Simulation summary

PBEsol run on Sc2GaN3 (I4/mmm) finished: electron effective mass = 0.23 mₑ
SCAN run on K2ZrMoS6 (P4/mmm), at 6 GPa finished: electronic density of states near the Fermi level (within about 0.2 eV) = 0.376 states/eV per atom
SevenNet-l3i5 (machine-learned potential) run on Au2BiScO4 (P-3m1), +1.5% biaxial strain in the (0001) plane finished: E_strain = 2.457 meV/atom, ⟨σ∥⟩ (tension positive) = 1.574 GPa
PBEsol run on Li2ZrWO6 (R3) (remark: doubtful) finished: electron effective mass = 1.49 mₑ
SevenNet-0+D3(BJ) (machine-learned potential) run on NaBiZr2O6 (P4/mmm) finished: elastic modulus C44 = 34.51 GPa, ν_VRH = 0.344, isotropic aggregate VP = 6.334 km/s, transverse elastic wave velocity in the polycrystal = 3.092 km/s, elastic Debye temperature θD = 427.9 K
LDA (VWN) run on RuNbN2 (R-3m) finished: calculated band-gap energy = 0.00 eV
PBEsol run on SnSi4Ge5 (R3m) finished: mean atomic volume = 22.6 Å^3/atom
PBE run on InGa3AlSb5 (R3m), -2% biaxial strain in the (0001) plane finished: unit cell dimension a = 4.370 Å, unit-cell parameter c = 55.15 Å, density = 5.241 g/cm³, average nearest-neighbor distance = 2.690 Å, minimum first-shell coordination distance d_min of Ga = 2.679 Å, longest Ga–neighbour distance in the first coordination sphere = 2.694 Å